crystal & space group & functional & energy of formation [eV/atom] \\
\hline
Sr2PdLiN & P4/mmm, No. 123 & DFT (PBEsol) & -0.5 \\
Ba2SeH2 & I4/mmm & SCAN & -1.3 \\
ordered Ba0.5Ca0.5AgP & P-3m1, No. 164 & DFT (PBEsol) & -0.8 \\
ordered PbS0.6Se0.4 & R-3m, No. 166 & PET-MAD-S 1.6 (machine-learned potential) & -0.7 \\